Computed values

the reaction Mo(N(CH3)2)* → Mo* + N(CH3)2* on Mo(110) precovered with 10.7 O per nm², 1.12 nm² cell
functional: r²SCAN+rVV10//rev-vdW-DF2
remark: the same calculation in rev-vdW-DF2 missed its lab check on clean surfaces' barriers; the layer has a lower arrangement that the search missed; the barrier may be too high, as the path starts above the reactants' lowest state; the layer rearranges into a higher form than its reference, and a lower one may exist
reverse reaction barrier with respect to separately adsorbed products: 1.18 eV
ETS(covered) − ETS(clean), both relative to the gas phase: 1.34 eV